Simulation summary

Q: What does HSE06 give for Ga6As5Sb (P3m1) (on the lattice of Al6As5Sb)?
A: The calculated min. direct gap is 0.439 eV.

Q: What does r²SCAN give for tetragonal Al2PSb (I-42d, tetragonal) (-0.8% uniaxial strain along [100])?
A: The calculated min. direct gap is 1.528 eV.